First-principles data

Ca6Pd3Ag (P21/m) was studied in r2SCAN meta-GGA, where its electrons per atom (filled shells, Pd 4d) equals 9.7, its band centre from the Fermi level (filled shells, Pd 4d) equals -2.88 eV, its electrons per atom (filled shells, Ag 4d) equals 9.9 and its band centre from the Fermi level (filled shells, Ag 4d) equals -5.21 eV.
Sc2Rh5SiB2 (P4/mbm, tetragonal) was studied in r2SCAN meta-GGA, where its electrons per atom (filled shells, B 2p) equals 2.5 and its band centre from the Fermi level (filled shells, B 2p) equals -4.69 eV.
Within r2SCAN meta-GGA, MgPd4PtSb (P4/mmm, tetragonal) is found to have an electrons per atom (filled shells, Sb 5p) of 3.2 and a band centre from the Fermi level (filled shells, Sb 5p) of -3.93 eV.
Within r2SCAN meta-GGA, ordered Ga0.75Al0.25N (P-43m, cubic) is found to have an electrons per atom (filled shells, N 2p) of 4.3 and a band centre from the valence band top (filled shells, N 2p) of -2.61 eV.
Within r2SCAN meta-GGA, RbScHBP2O9 (P-1, triclinic) is found to have an electrons per atom (filled shells, B 2p) of 1.1, a band centre from the valence band top (filled shells, B 2p) of -6.49 eV, an electrons per atom (filled shells, P 3p) of 1.1, a band centre from the valence band top (filled shells, P 3p) of -5.07 eV, an electrons per atom (filled shells, O 2p) of 5.0 and a band centre from the valence band top (filled shells, O 2p) of -2.79 eV.
Within r2SCAN meta-GGA, Ta2Ru5GaB2 (P4/mbm, tetragonal) is found to have an electrons per atom (filled shells, Ta 5d) of 3.7, a band centre from the Fermi level (filled shells, Ta 5d) of -3.03 eV, an electrons per atom (filled shells, Ru 4d) of 7.3, a band centre from the Fermi level (filled shells, Ru 4d) of -2.96 eV, an electrons per atom (filled shells, Ga 4s) of 1.0 and a band centre from the Fermi level (filled shells, Ga 4s) of -7.51 eV.
Within r2SCAN meta-GGA, TlZnPdF6 (Imma, orthorhombic) is found to have an electrons per atom (filled shells, Pd 4d) of 7.9, a band centre from the valence band top (filled shells, Pd 4d) of -3.15 eV, an electrons per atom (filled shells, F 2p) of 5.6 and a band centre from the valence band top (filled shells, F 2p) of -4.28 eV.
Within r2SCAN meta-GGA, Sc5Rh2Al4 (Pbam, orthorhombic) is found to have an electrons per atom (filled shells, Sc 3d) of 1.8, a band centre from the Fermi level (filled shells, Sc 3d) of -1.90 eV, an electrons per atom (filled shells, Rh 4d) of 8.4, a band centre from the Fermi level (filled shells, Rh 4d) of -2.80 eV, an electrons per atom (filled shells, Al 3p) of 2.4 and a band centre from the Fermi level (filled shells, Al 3p) of -2.38 eV.